{"formula": "ScNbSi", "sg": "P4/nmm, tetragonal", "xc": "PBEsol", "volume [Å³/atom]": 18.1}
{"formula": "Hf3TiC4", "sg": "Cmmm", "xc": "LDA", "density of states within about 0.2 eV of the Fermi level [states/eV per atom]": 0.146}
{"formula": "AgCuAl₂O₄", "sg": "P6̄m2, hexagonal", "xc": "PET-OMAD-S (machine-learned potential)", "lowest optical phonon at the zone centre (negative if imaginary) [cm⁻¹]": 63.73, "mean lattice thermal conductivity at 300 K [W/(m K)]": 32.78, "lattice thermal conductivity across the c axis at 300 K [W/(m K)]": 37.82, "lattice thermal conductivity along the c axis at 300 K [W/(m K)]": 22.71, "mean lattice thermal conductivity at 300 K with a single isotope of each element [W/(m K)]": 33.11}
{"formula": "InGa₃Te₃S", "sg": "P3m1, trigonal", "xc": "rVV10", "lowest optical phonon at the zone centre (negative if imaginary) [cm⁻¹]": 17.32}